First-principles data

With PBE, we obtain for orthorhombic CaBi2 (111) (Cmcm, orthorhombic) a vacuum work function of 3.53 eV.